We ran PBEsol on rescaled r2SCAN geometries on cleavage along a (0001) plane doped with Ta at Ru sites in Ru (ruthenium metal) (P63/mmc) (Ta areal density 7.9 nm⁻², i.e. 1 per 2 in-plane primitive cells, uncharged cell, interlayer spacing 2.13 Å at the cut) (remark: not checked against measurements) and found that its relaxed W_sep (total for the two surfaces) is 5.90 J m-2.
We ran rev-vdW-DF2//r2SCAN+rVV10 on the ligand transfer F* + Si(CH3)3(NMe2) → NMe2* + SiF(CH3)3, which hands NMe2 to the added Zr atom (originally bonded to 6 F) on β-ZrF4(100) with one extra ZrF4 unit (cell area 1.54 nm²) (remark: not checked against measurements) and found that its ΔE_ads before reaction (negative if bound) is -1.20 eV, its ΔE (separated reactants → separated products) is -0.11 eV, its energy of reaction from the isolated reactants to the adsorbed products, without desorption is -0.97 eV, its desorption energy of the volatile product is 0.85 eV and its energy of reaction from isolated reactants to desorbed products, with the surface in its most stable structure found is -0.29 eV.